Within r2SCAN+rVV10, a free-standing (111) film of 2 cation layers cut from polar orthorhombic (Pca21) ZrO2 (polar axis c, in-plane lattice relaxed, with areas as cut, bare, faces named by its polarization as cut) (remark: not checked against measurements) is found to have a total energy of the corresponding bulk phase relative to the bulk m-phase (P21/c) of 34.8 meV per cation.

Within r2SCAN on r2SCAN+rVV10 geometries, an isolated slab with 6 metal-atom layers built from bulk ferroelectric Pca21 Hf0.5Zr0.5O2 in the (001) orientation (polar axis c, Hf and Zr in alternate planes, with 3 H2O taken up on each face per 26 Å² cell, faces named by its polarization as cut) (remark: not checked against measurements) is found to have a total energy of the corresponding bulk phase relative to the bulk m-phase (P21/c) of 55.3 meV per cation.

Within HSE06 on r2SCAN+rVV10 geometries, an isolated slab with 6 metal-atom layers built from bulk ferroelectric Pca21 HfO2 in the (001) orientation (polar axis c, with 1 H2O taken up on each face per 26 Å² cell, faces named by its polarization as cut) (remark: not checked against measurements) is found to have a total energy of the corresponding bulk phase relative to the bulk m-phase (P21/c) of 72.4 meV per cation.